{"formula": "Ag3I2Cl", "sg": "Imm2", "xc": "HSE", "calculated smallest direct gap [eV]": 2.47}
{"formula": "SnBeF4", "sg": "P2_1, No. 4", "xc": "r²SCAN", "mean atomic volume [Å3/atom]": 14}
{"formula": "In2Cu2SiS6", "sg": "Cc, No. 9", "xc": "HSE", "net spin moment [μ_B/atom]": 0.0}
{"formula": "Tl2MnVI6", "sg": "Fm-3m", "xc": "HSE", "calculated electronic band gap [eV]": 2.5}
{"formula": "Ag2CsHS2", "sg": "P3m1, No. 156", "xc": "r²SCAN", "volumetric mass density [g/cm³]": 4.85, "decomposition energy (negative if stable) [meV atom⁻¹]": 116}
{"formula": "AlPtGe", "sg": "F-43m, No. 216", "xc": "r²SCAN", "spectral width of the hyperbolic region [eV]": 0.00, "C* (CIE L*C*h)": 8, "lightness in CIE L*a*b* colour space": 70, "a* value": 6, "b* value": 5, "minimum plasma energy over polarizations [eV]": 6.89}
{"formula": "HBO2", "sg": "P2_1, No. 4", "xc": "HSE", "calculated smallest direct gap [eV]": 9.15}
{"formula": "InTeO3F", "sg": "P2_1/c, No. 14", "xc": "r2SCAN+rVV10", "calculated electronic band gap [eV]": 4.0}